DFT results

Compound & Symmetry & Case & Method & Lowest of the three local vibrational mode energies of P (host atoms fixed) [meV] & Intermediate ħω of the three localized P modes in a rigid host lattice [meV] & ħω_max of the three P modes (fixed host) [meV] \\
\hline
NiSi & Pnma & V_Ni–P complex, 5 Ni and 3 Si around P, with one Si hop giving V_Si + Si_Ni & r2SCAN meta-GGA & 33 & 39 & 47 \\